amorphous Al2O3 on amorphous SiO2, O atom (bonded to 3 Al at 1.80 to 1.87 Å; 2.7 Å from the defect's centre; 4.6 Å into the amorphous Al2O3 from the interface) at an O vacancy (charge +2; 4.4 Å into the amorphous Al2O3 from the interface) in a stack
functional: HSE06 ΔSCF
remark: atoms' shifts narrowly missed their lab check; one small model of the interface; includes a wider rearrangement of the stack
core-level O 1s binding-energy shift (relative to the mean line inside the amorphous Al2O3 without the defect): 1.82 eV

gas-phase ion-pair formation e⁻ + CoCl2(tmeda) → CoCl(tmeda)⁺ + Cl⁻ + e⁻, tmeda: tetramethylethylenediamine
functional: PBE0-D3(BJ)//ωB97X-D3(BJ)
remark: not checked against measurements
thermochemical threshold energy at 0 K: 6.19 eV

V_O near the SiO2/Si0.75Ge0.25(110) interface, Si0.75Ge0.25 strained to Si, interface 2, depth 4.7 Å into a-SiO2, 2 silicon neighbors
functional: TASK
remark: one site in one model; shallow levels aren't counted
stable charge across the gap of Si0.75Ge0.25: 0.00 e

the gas-phase reaction H2O + Si(NH2)4 → NH3 + Si(OH)(NH2)3, second reactant: a molecular model of an amino group; surface modeled: silicon nitride
functional: CCSD(T)//ωB97X-D3(BJ)
remark: not checked against measurements
reaction enthalpy at 298 K: -44.4 kJ/mol

step in which adsorbed CH3C(CH2)O and adsorbed O react to give adsorbed CH3C(CH)O and adsorbed OH on Ru(0001)
functional: RPBE//rev-vdW-DF2
activation barrier from the separately adsorbed reactants: 1.11 eV

gaseous GeHI3, name: triiodogermane
functional: ωB97M-V//ωB97X-D3(BJ)
vertical ionization energy: 9.58 eV

a-In-Ga-O (cation ratio In:Ga = 1:5), Ga atom (bonded to 4 O; 2.65 Å from the defect) at an O vacancy (charge +2; the missing O was bonded to 3 Ga; nearest metals Ga at 2.1 Å, Ga at 2.6 Å, Ga at 2.7 Å, Ga at 3.1 Å and Ga at 3.4 Å)
functional: HSE06 on r2SCAN geometries
remark: such values missed their lab check; a learned potential made the glass; includes a lasting rearrangement of the glass
quadrupole coupling C_Q of ⁷¹Ga: 15.1 MHz

pristine monoclinic HfO2(-111), surface Hf atom (bonded to 6 O, and to F of the adsorbate; 1.3 Å below the adsorbate-free surface's top heavy atom; one of 2 alike) beside reacted SiF4 (split into F3Si (on Hf and O) and F (on Hf)), coverage 0.76 × 10¹⁴ cm⁻²
functional: r2SCAN+rVV10
remark: other products may be lower
shortest bond length Hf-O: 2.04 Å
longest bond length Hf-O: 2.23 Å
bond length Hf-F (to the adsorbate): 2.03 Å

alpha-alumina, hafnium-for-aluminum substitution, 1E20 defects/cc, defect charge +1, free-carrier scattering off
functional: r2SCAN + T-matrix and Boltzmann transport
remark: this method missed its lab check on dopants that give free carriers; the defect's scattering is probably a little low
mean phonon-defect scattering rate (2 THz): 4.9 ns⁻¹
mean phonon-defect scattering rate (3 THz): 130 ns⁻¹
mean phonon-defect scattering rate (4 THz): 430 ns⁻¹
mean phonon-defect scattering rate (6 THz): 92 ns⁻¹
mean phonon-defect scattering rate (8 THz): 100 ns⁻¹
mean phonon-defect scattering rate (12 THz): 140 ns⁻¹

bond scission of adsorbed C2H2 that gives CHC* and H* on iridium (111)
functional: harmonic transition-state theory on rev-vdW-DF2
remark: this method missed its lab check on barriers
log10 of the forward rate constant in s⁻¹ (200 °C): 0.8
log10 of the forward rate constant in s⁻¹ (300 °C): 3.1
log10 of the forward rate constant in s⁻¹ (400 °C): 4.7
log10 of the backward rate constant in s⁻¹ (300 °C, per site at unit coverages): 6.4
log10 of the reaction probability per collision from the gas (300 °C): 0.0

gas-phase dissociative ionization e⁻ + InH2(OiPr) → InH2⁺ + OiPr + 2 e⁻
functional: CCSD(T)//ωB97X-D3(BJ)
remark: not checked against measurements
thermochemical threshold energy at 0 K: 10.21 eV

first transition state in the aqueous cleavage of the Si-H bond of SiH3-H by HF, 3 further explicit waters, etchant at 1 mol/L, associative path; at this point: Si-F forms and 2 H transfers
functional: B3LYP-D4/C-PCM
Si-H distance (bond to the leaving group): 1.560 Å
magnitude of the imaginary frequency: 228 cm-1
Si-F distance (forming bond): 1.975 Å
angle between the forming bond and the bond to the leaving group: 176 degrees